{"formula": "Cd1 Ru1 Ti3 Zn1", "sg": "I4/mmm", "xc": "AM05", "remark": "doubtful: it includes the strain energy of another functional's geometry", "energy of mixing from Ti3RuZn2 and Ti3RuCd2 in the P4/mmm structure [meV/atom]": 31.03}